Computed values

Zn3SSeTe (space group P3m1) by PET-OMat-S (machine-learned potential) → Hill shear modulus 25.71 GPa, E_VRH 66.34 GPa, c11 92.55 GPa, c12 33.87 GPa, c13 29.66 GPa, c33 102.8 GPa
In2PSb (space group P-4m2) by LDA (remark: doubtful) → Hill shear modulus 24.82 GPa, E_VRH 65.14 GPa, c11 93.05 GPa, c12 34.81 GPa, c13 45.49 GPa, c33 82.65 GPa